| Formula | Symmetry | System | Theory | Result |
|---|---|---|---|---|
| Bi | - | thin film exposing the (11-20) face, thickness t ≈ 12 Å | DFT-PBE | lattice constant a 4.827 Å; lattice constant b 6.655 Å; mean distance to the nearest neighbour 3.006 Å; height between the outermost atoms 8.806 Å |
| Co2CSe (100) | Pmn21, orthorhombic | film thickness 7.0 Å | DFT-PBE | work function 5.1 eV |